DFT results

amorphous InGaZnO4 (cooled at 3 K/ps), O atom (neighbours Ga at 1.85 Å (which has 4 O), Ga at 1.88 Å (3 O), In at 2.37 Å (6 O), In at 2.62 Å (6 O); 3.55 Å from the defect) at an O vacancy holding one H (charge 0; as H on metal; the missing O was bonded to 3 Ga; nearest metals Ga at 1.7 Å, Ga at 1.9 Å, Ga at 2.2 Å, Ga at 3.0 Å and Zn at 3.4 Å) | LAK on r2SCAN geometries (remark: not checked against measurements; a learned potential made the glass; this form is never the stable one in HSE06) | one-third of the trace of the ¹⁷O hyperfine tensor: -50.6 MHz | principal ¹⁷O hyperfine coupling constant of smallest magnitude: -39.0 MHz | intermediate-magnitude principal value of the ¹⁷O hyperfine tensor: -39.1 MHz | principal ¹⁷O hyperfine coupling constant of largest magnitude: -73.6 MHz
amorphous Ga2O3, O atom (neighbours Ga at 1.85 Å (which has 4 O), Ga at 1.88 Å (4 O), Ga at 1.98 Å (4 O); 5.57 Å from the defect) at an O vacancy (charge +1; the missing O was bonded to 3 Ga; nearest metals Ga at 1.9 Å, Ga at 2.2 Å, Ga at 3.1 Å, Ga at 3.1 Å and Ga at 3.2 Å) | HSE06 on r2SCAN geometries (remark: not checked against measurements; a learned potential made the glass; this form is never the stable one in HSE06) | one-third of the trace of the ¹⁷O hyperfine tensor: -154 MHz | principal ¹⁷O hyperfine coupling constant of smallest magnitude: -140 MHz | intermediate-magnitude principal value of the ¹⁷O hyperfine tensor: -140 MHz | principal ¹⁷O hyperfine coupling constant of largest magnitude: -184 MHz